Calculated properties

formula, symmetry, method, average volume per atom [Å3/atom]
HgGa2Te2, R-3m, rev-vdW-DF2, 32.6
CuPdLi, "P3m1, no. 156", DFT-r2SCAN, 13.0